Simulation summary

With r2SCAN+rVV10, we obtain for a-Sb-Se-Te-Ga (18 at.% Se, 16 at.% Te and 11 at.% Ga, balance Sb) (remark: a learned potential made the glass; this method failed its lab check; its conductivities tend to be low) an Allen-Feldman thermal conductivity at 100 K of 0.142 W/(m K), an Allen-Feldman thermal conductivity at 150 K of 0.148 W/(m K), an Allen-Feldman thermal conductivity at 200 K of 0.151 W/(m K), an Allen-Feldman thermal conductivity at 250 K of 0.152 W/(m K), an Allen-Feldman thermal conductivity at 400 K of 0.153 W/(m K) and an Allen-Feldman thermal conductivity at 500 K of 0.153 W/(m K).
Calculations on amorphous Sb24As18Se58 with r2SCAN+rVV10 (remark: a learned potential made the glass; this method failed its lab check; its conductivities tend to be low) yield an Allen-Feldman thermal conductivity at 600 K of 0.159 W/(m K).
With r2SCAN+rVV10, we obtain for a-SiMgON (23.5 at.% Si, 20.8 at.% Mg, 31.8 at.% O and 24 at.% N) (remark: a learned potential made the glass; this method failed its lab check; its conductivities tend to be low) an Allen-Feldman thermal conductivity at 600 K of 1.43 W/(m K).
Calculations on a-Si0.169C0.753N0.078:H (23 at.% H, density 2.253 g/cm³) with r2SCAN+rVV10 (remark: a learned potential made the glass; this method failed its lab check; its conductivities tend to be low) yield an Allen-Feldman thermal conductivity at 600 K of 1.49 W/(m K).
With r2SCAN+rVV10, we obtain for an amorphous solid of 20.0% As, 80.0% Se by atoms (remark: a learned potential made the glass; this method failed its lab check; its conductivities tend to be low) an Allen-Feldman thermal conductivity at 600 K of 0.140 W/(m K).
Calculations on a-S-Ge-Sb (29 at.% Ge and 18 at.% Sb, balance S) with r2SCAN+rVV10 (remark: a learned potential made the glass; this method failed its lab check; its conductivities tend to be low) yield an Allen-Feldman thermal conductivity at 600 K of 0.202 W/(m K).
Calculations on amorphous Si50Ti25La16Sr9 oxide with r2SCAN+rVV10 (remark: a learned potential made the glass; this method failed its lab check; its conductivities tend to be low) yield an Allen-Feldman thermal conductivity at 600 K of 0.866 W/(m K).
Calculations on a-Sb-Te-Sn (36 at.% Te and 12 at.% Sn, balance Sb) with r2SCAN+rVV10 (remark: a learned potential made the glass; this method failed its lab check; its conductivities tend to be low) yield an Allen-Feldman thermal conductivity at 100 K of 0.173 W/(m K), an Allen-Feldman thermal conductivity at 150 K of 0.180 W/(m K), an Allen-Feldman thermal conductivity at 200 K of 0.183 W/(m K), an Allen-Feldman thermal conductivity at 250 K of 0.184 W/(m K), an Allen-Feldman thermal conductivity at 400 K of 0.186 W/(m K) and an Allen-Feldman thermal conductivity at 500 K of 0.186 W/(m K).
Calculations on a-Si:H (12 at.% H, density 2.099 g/cm³) with r2SCAN+rVV10 (remark: a learned potential made the glass; this method failed its lab check; its conductivities tend to be low) yield an Allen-Feldman thermal conductivity at 100 K of 0.396 W/(m K), an Allen-Feldman thermal conductivity at 150 K of 0.514 W/(m K), an Allen-Feldman thermal conductivity at 200 K of 0.581 W/(m K), an Allen-Feldman thermal conductivity at 250 K of 0.620 W/(m K), an Allen-Feldman thermal conductivity at 400 K of 0.672 W/(m K) and an Allen-Feldman thermal conductivity at 500 K of 0.686 W/(m K).
With r2SCAN+rVV10, we obtain for amorphous zinc indium silicon oxide (Zn0.66In0.29Si0.05O1.195) (remark: a learned potential made the glass; this method failed its lab check; its conductivities tend to be low) an Allen-Feldman thermal conductivity at 100 K of 0.441 W/(m K), an Allen-Feldman thermal conductivity at 150 K of 0.561 W/(m K), an Allen-Feldman thermal conductivity at 200 K of 0.641 W/(m K), an Allen-Feldman thermal conductivity at 250 K of 0.694 W/(m K), an Allen-Feldman thermal conductivity at 400 K of 0.773 W/(m K) and an Allen-Feldman thermal conductivity at 500 K of 0.796 W/(m K).
Calculations on amorphous hafnium niobium oxide (Hf0.56Nb0.44O2.22) with r2SCAN+rVV10 (remark: a learned potential made the glass; this method failed its lab check; its conductivities tend to be low) yield an Allen-Feldman thermal conductivity at 600 K of 0.906 W/(m K).
Calculations on amorphous titanium tantalum barium oxide (Ti0.74Ta0.19Ba0.07O2.025) with r2SCAN+rVV10 (remark: a learned potential made the glass; this method failed its lab check; its conductivities tend to be low) yield an Allen-Feldman thermal conductivity at 600 K of 1.13 W/(m K).
Calculations on a-HfMgON (26.1 at.% Hf, 12.9 at.% Mg, 53.1 at.% O and 7.9 at.% N) with r2SCAN+rVV10 (remark: a learned potential made the glass; this method failed its lab check; its conductivities tend to be low) yield an Allen-Feldman thermal conductivity at 100 K of 0.387 W/(m K), an Allen-Feldman thermal conductivity at 150 K of 0.547 W/(m K), an Allen-Feldman thermal conductivity at 200 K of 0.670 W/(m K), an Allen-Feldman thermal conductivity at 250 K of 0.758 W/(m K), an Allen-Feldman thermal conductivity at 400 K of 0.900 W/(m K) and an Allen-Feldman thermal conductivity at 500 K of 0.943 W/(m K).
With r2SCAN+rVV10, we obtain for a-ITZO (In:Zn:Sn = 61:30:9) (remark: a learned potential made the glass; this method failed its lab check; its conductivities tend to be low) an Allen-Feldman thermal conductivity at 100 K of 0.461 W/(m K), an Allen-Feldman thermal conductivity at 150 K of 0.601 W/(m K), an Allen-Feldman thermal conductivity at 200 K of 0.696 W/(m K), an Allen-Feldman thermal conductivity at 250 K of 0.760 W/(m K), an Allen-Feldman thermal conductivity at 400 K of 0.855 W/(m K) and an Allen-Feldman thermal conductivity at 500 K of 0.883 W/(m K).
Calculations on amorphous aluminum hafnium zirconium oxide (Al0.39Hf0.37Zr0.24O1.805) with r2SCAN+rVV10 (remark: a learned potential made the glass; this method failed its lab check; its conductivities tend to be low) yield an Allen-Feldman thermal conductivity at 100 K of 0.401 W/(m K), an Allen-Feldman thermal conductivity at 150 K of 0.588 W/(m K), an Allen-Feldman thermal conductivity at 200 K of 0.734 W/(m K), an Allen-Feldman thermal conductivity at 250 K of 0.843 W/(m K), an Allen-Feldman thermal conductivity at 400 K of 1.02 W/(m K) and an Allen-Feldman thermal conductivity at 500 K of 1.08 W/(m K).
With r2SCAN+rVV10, we obtain for a-Si-Zr-Ge-O (cation ratio Si:Zr:Ge = 61:21:18) (remark: a learned potential made the glass; this method failed its lab check; its conductivities tend to be low) an Allen-Feldman thermal conductivity at 600 K of 0.787 W/(m K).
With r2SCAN+rVV10, we obtain for amorphous Sb22Ge20Se31Te27 (remark: a learned potential made the glass; this method failed its lab check; its conductivities tend to be low) an Allen-Feldman thermal conductivity at 100 K of 0.141 W/(m K), an Allen-Feldman thermal conductivity at 150 K of 0.148 W/(m K), an Allen-Feldman thermal conductivity at 200 K of 0.151 W/(m K), an Allen-Feldman thermal conductivity at 250 K of 0.152 W/(m K), an Allen-Feldman thermal conductivity at 400 K of 0.154 W/(m K) and an Allen-Feldman thermal conductivity at 500 K of 0.154 W/(m K).
Calculations on amorphous magnesium aluminum silicon sodium oxide (Mg0.38Al0.31Si0.2Na0.11O1.3) with r2SCAN+rVV10 (remark: a learned potential made the glass; this method failed its lab check; its conductivities tend to be low) yield an Allen-Feldman thermal conductivity at 600 K of 1.32 W/(m K).
With r2SCAN+rVV10, we obtain for a-Al-Ti-O (cation ratio Al:Ti = 88:12) (remark: a learned potential made the glass; this method failed its lab check; its conductivities tend to be low) an Allen-Feldman thermal conductivity at 100 K of 0.567 W/(m K), an Allen-Feldman thermal conductivity at 150 K of 0.911 W/(m K), an Allen-Feldman thermal conductivity at 200 K of 1.18 W/(m K), an Allen-Feldman thermal conductivity at 250 K of 1.38 W/(m K), an Allen-Feldman thermal conductivity at 400 K of 1.71 W/(m K) and an Allen-Feldman thermal conductivity at 500 K of 1.82 W/(m K).
Calculations on amorphous indium tin zinc aluminum oxide (In0.67Sn0.18Zn0.09Al0.06O1.545) with r2SCAN+rVV10 (remark: a learned potential made the glass; this method failed its lab check; its conductivities tend to be low) yield an Allen-Feldman thermal conductivity at 600 K of 0.915 W/(m K).
With r2SCAN+rVV10, we obtain for amorphous Si50Ba33Ti17 oxide (remark: a learned potential made the glass; this method failed its lab check; its conductivities tend to be low) an Allen-Feldman thermal conductivity at 600 K of 0.664 W/(m K).
Calculations on a-Ta-Te-O (cation ratio Ta:Te = 87:13) with r2SCAN+rVV10 (remark: a learned potential made the glass; this method failed its lab check; its conductivities tend to be low) yield an Allen-Feldman thermal conductivity at 100 K of 0.339 W/(m K), an Allen-Feldman thermal conductivity at 150 K of 0.448 W/(m K), an Allen-Feldman thermal conductivity at 200 K of 0.524 W/(m K), an Allen-Feldman thermal conductivity at 250 K of 0.579 W/(m K), an Allen-Feldman thermal conductivity at 400 K of 0.674 W/(m K) and an Allen-Feldman thermal conductivity at 500 K of 0.706 W/(m K).
Calculations on a-Ge-S-Te-As (31 at.% S, 16 at.% Te and 13 at.% As, balance Ge) with r2SCAN+rVV10 (remark: a learned potential made the glass; this method failed its lab check; its conductivities tend to be low) yield an Allen-Feldman thermal conductivity at 600 K of 0.188 W/(m K).
With r2SCAN+rVV10, we obtain for a-SiMgON (23.4 at.% Si, 20.7 at.% Mg, 33 at.% O and 22.9 at.% N) (remark: a learned potential made the glass; this method failed its lab check; its conductivities tend to be low) an Allen-Feldman thermal conductivity at 600 K of 1.44 W/(m K).
With r2SCAN+rVV10, we obtain for a-Te-Ge-Se (34 at.% Ge and 31 at.% Se, balance Te) (remark: a learned potential made the glass; this method failed its lab check; its conductivities tend to be low) an Allen-Feldman thermal conductivity at 600 K of 0.139 W/(m K).
With r2SCAN+rVV10, we obtain for amorphous zinc gallium silicon oxide (Zn0.58Ga0.24Si0.18O1.3) (remark: a learned potential made the glass; this method failed its lab check; its conductivities tend to be low) an Allen-Feldman thermal conductivity at 100 K of 0.430 W/(m K), an Allen-Feldman thermal conductivity at 150 K of 0.542 W/(m K), an Allen-Feldman thermal conductivity at 200 K of 0.613 W/(m K), an Allen-Feldman thermal conductivity at 250 K of 0.661 W/(m K), an Allen-Feldman thermal conductivity at 400 K of 0.735 W/(m K) and an Allen-Feldman thermal conductivity at 500 K of 0.759 W/(m K).
Calculations on a-Si:H (34 at.% H, density 2.218 g/cm³) with r2SCAN+rVV10 (remark: a learned potential made the glass; this method failed its lab check; its conductivities tend to be low) yield an Allen-Feldman thermal conductivity at 100 K of 0.355 W/(m K), an Allen-Feldman thermal conductivity at 150 K of 0.453 W/(m K), an Allen-Feldman thermal conductivity at 200 K of 0.515 W/(m K), an Allen-Feldman thermal conductivity at 250 K of 0.555 W/(m K), an Allen-Feldman thermal conductivity at 400 K of 0.613 W/(m K) and an Allen-Feldman thermal conductivity at 500 K of 0.629 W/(m K).
With r2SCAN+rVV10, we obtain for amorphous lanthanum aluminum zirconium hafnium oxide (La0.74Al0.15Zr0.06Hf0.05O1.555) (remark: a learned potential made the glass; this method failed its lab check; its conductivities tend to be low) an Allen-Feldman thermal conductivity at 600 K of 0.825 W/(m K).
Calculations on a-SiON (37.7 at.% Si, 36.1 at.% O and 26.2 at.% N) with r2SCAN+rVV10 (remark: a learned potential made the glass; the cells have voids; this method failed its lab check; its conductivities tend to be low) yield an Allen-Feldman thermal conductivity at 100 K of 0.429 W/(m K), an Allen-Feldman thermal conductivity at 150 K of 0.650 W/(m K), an Allen-Feldman thermal conductivity at 200 K of 0.813 W/(m K), an Allen-Feldman thermal conductivity at 250 K of 0.935 W/(m K), an Allen-Feldman thermal conductivity at 400 K of 1.16 W/(m K) and an Allen-Feldman thermal conductivity at 500 K of 1.24 W/(m K).
With r2SCAN+rVV10, we obtain for a-HfScAlON (27.1 at.% Hf, 11.3 at.% Sc, 2 at.% Al, 29.7 at.% O and 29.7 at.% N) (remark: a learned potential made the glass; this method failed its lab check; its conductivities tend to be low) an Allen-Feldman thermal conductivity at 100 K of 0.389 W/(m K), an Allen-Feldman thermal conductivity at 150 K of 0.536 W/(m K), an Allen-Feldman thermal conductivity at 200 K of 0.650 W/(m K), an Allen-Feldman thermal conductivity at 250 K of 0.734 W/(m K), an Allen-Feldman thermal conductivity at 400 K of 0.872 W/(m K) and an Allen-Feldman thermal conductivity at 500 K of 0.915 W/(m K).
With r2SCAN+rVV10, we obtain for a-Si:H (45 at.% H, density 2.042 g/cm³) (remark: a learned potential made the glass; this method failed its lab check; its conductivities tend to be low) an Allen-Feldman thermal conductivity at 600 K of 0.611 W/(m K).
With r2SCAN+rVV10, we obtain for amorphous silicon potassium magnesium oxide (Si0.61K0.3Mg0.09O1.46) (remark: a learned potential made the glass; the cells have voids; this method failed its lab check; its conductivities tend to be low) an Allen-Feldman thermal conductivity at 100 K of 0.361 W/(m K), an Allen-Feldman thermal conductivity at 150 K of 0.471 W/(m K), an Allen-Feldman thermal conductivity at 200 K of 0.545 W/(m K), an Allen-Feldman thermal conductivity at 250 K of 0.598 W/(m K), an Allen-Feldman thermal conductivity at 400 K of 0.693 W/(m K) and an Allen-Feldman thermal conductivity at 500 K of 0.727 W/(m K).